Computed values

Compound & Symmetry & System & Method & Remark & Result \\
\hline
ZrGaTl2 & I4/mmm & - & PET-OMAD-S (machine-learned potential) & - & elastic stiffness constant C44 43.35 GPa; Poisson's ratio (Voigt–Reuss–Hill average) 0.275; aggregate compressional wave velocity V_P 3.619 km s⁻¹; polycrystalline shear wave velocity 2.015 km s⁻¹; θ_D from elastic constants 240.8 K \\
In2AlAs3 & Cmc21, No. 36 & - & PET-OMAD-S (machine-learned potential) & - & average κ_L at 300 K 10.33 W m⁻¹ K⁻¹; mean phonon thermal conductivity κ_ph at 300 K, excluding phonon-isotope scattering 10.34 W m⁻¹ K⁻¹ \\
FeCo2Al4 & I4/mmm, No. 139 & - & PBEsol+DMFT & - & theoretical band gap E_g 0.00 eV \\
L12 Pt3Al & - & (110) plane strained biaxially by -1.6% & r2SCAN-L & - & DOS near E_F (about ±0.2 eV) 0.696 states/eV per atom; Fermi-surface average of v_F 3.876 10⁵ m/s; E_strain 9.483 meV per atom; avg. in-plane stress (+ = tension) -6.031 GPa \\
WNb2Al & P4/mmm, No. 123 & - & HSE06 & - & formation energy -0.16 eV atom⁻¹ \\
Rh2AgSn & Fm-3m, No. 225 & - & r²SCAN & - & intrinsic resistivity at 300 K 5.4 μΩ·cm \\
Ta3Al5 & Cmmm, No. 65 & - & SevenNet-0 (machine-learned potential) & - & shear modulus (VRH average) 25.85 GPa; E_VRH 73.26 GPa; Poisson's ratio (Voigt–Reuss–Hill average) 0.417; aggregate compressional wave velocity V_P 4.618 km s⁻¹; polycrystalline shear wave velocity 1.741 km s⁻¹; θ_D from elastic constants 231.0 K \\
HfRuFeAl & F-43m, No. 216 & - & HSE06 & - & formation energy -0.38 eV atom⁻¹ \\
MgLaNi2P2 & P-3m1 & - & PBEsol & - & DOS near E_F (about ±0.2 eV) 0.478 states/eV per atom; shear modulus (VRH average) 62.28 GPa; E_VRH 160.1 GPa; elastic stiffness constant C11 245.7 GPa; elastic stiffness constant C12 80.37 GPa; elastic stiffness constant C13 91.59 GPa \\
Ru3As2 & P-3m1, No. 164 & - & PBEsol & - & lowest optical phonon frequency at Γ (imaginary shown as negative) 126.7 1/cm \\
In4AlN3Sb2 & Cm, No. 8 & - & r²SCAN & - & average distance d_avg from N to the 4 nearest atoms 2.159 angstrom \\
Rb2ZnGeSe4 & I-42m, No. 121 & - & DD-RSH-CAM & - & theoretical band gap E_g 3.58 eV \\
Hf2TiN3 & Immm & - & PBEsol & without LO-TO splitting & highest Γ-point phonon frequency 584 1/cm \\
Mo2Si3C5 & R3m & - & HSE06 & - & volume per atom 11.1 Å3/atom \\
YCoP2 & I-4m2, No. 119 & - & PBEsol & - & θ_D from elastic constants 513.4 K \\
barium hexafluorostannate & Fm-3m, No. 225 & +1.6% biaxial (001) strain at constant perpendicular cell length & DD-r2SCANH+SOC & doubtful: the k-points may have missed a band edge, or a crossing of bands & theoretical band gap E_g 12.74 eV \\
NaLi2BN2 & I4/mmm, No. 139 & - & PET-OMAD-S+D3(BJ) (machine-learned potential) & - & formation energy -0.87 eV atom⁻¹ \\
Sc2S & P-3m1, No. 164 & - & RPA@r2SCAN & - & formation energy -1.39 eV atom⁻¹ \\
TlKF2 & R-3m, No. 166 & - & LDA & - & volume per atom 18.3 Å3/atom \\
cinnabar-type mercuric oxide & - & (11-20) plane strained biaxially by +3% & rVV10 & - & E_strain 5.861 meV per atom; avg. in-plane stress (+ = tension) 1.841 GPa \\
Si6Sn2CGe3 & Fmm2, No. 42 & - & HSE06 & - & volume per atom 21.6 Å3/atom \\
Ni2Bi & Fd-3m & - & SevenNet-0 (machine-learned potential) & - & formation energy 0.21 eV atom⁻¹ \\
BaCaAlAu2 & I-4m2 & - & PBEsol & - & formation energy -0.57 eV atom⁻¹ \\
ZrNbMo4 & P-3m1 & on the lattice of WNbMo4 & HSE06 & without LO-TO splitting & highest Γ-point phonon frequency 293 1/cm \\
CsScGeBr6 & P312, No. 149 & applied [11-20]–[0001] shear of +4.5% & HISS+SOC & - & theoretical band gap E_g 4.29 eV \\
Cs2Sb2STe2Se & P1 & - & HSE06 & - & theoretical E_g (direct) 2.087 eV \\
SrN6 & Fddd, No. 70 & under 2.5 GPa & PBEsol & - & lowest optical phonon frequency at Γ (imaginary shown as negative) 38.38 1/cm \\
Lu3CuO6 & P-1, No. 2 & [100] axis strained uniaxially by +3% & HSE06 & - & theoretical E_g (direct) 2.504 eV; E_strain 5.880 meV per atom; uniaxial stress σ (positive in tension) 4.994 GPa \\
Ba4SnSiO8 & Pm & - & r²SCAN & - & formation energy -2.77 eV atom⁻¹ \\
CaLaYAg & P4mm, No. 99 & - & PET-OMat-S (machine-learned potential) & - & elastic stiffness constant C44 19.88 GPa; Poisson's ratio (Voigt–Reuss–Hill average) 0.276; aggregate compressional wave velocity V_P 3.080 km s⁻¹; polycrystalline shear wave velocity 1.713 km s⁻¹; θ_D from elastic constants 180.1 K \\
NiZnGa & P42/mmc, No. 131 & - & SCAN & - & formation energy -0.30 eV atom⁻¹ \\
sodium hexafluorotantalate & Fm-3m, No. 225 & - & r²SCAN & - & formation energy -3.47 eV atom⁻¹ \\